First-principles data

1. C7H6ClNO (P21/c): HSE06 hybrid DFT calculated minimum direct energy gap 3.99 eV, calculated band gap in the presence of spin-orbit coupling 3.99 eV